B$_{4}$BaRh$_{4}$ (P4$_{2}$/n)
functional: DFT-r2SCAN
resistivity times mean free path along worst axis: 30.3 ×10⁻¹⁶ Ω m²

Ca$_{2}$InRh (Cm)
functional: r2SCAN+rVV10
resistivity times mean free path along worst axis: 32.1 ×10⁻¹⁶ Ω m²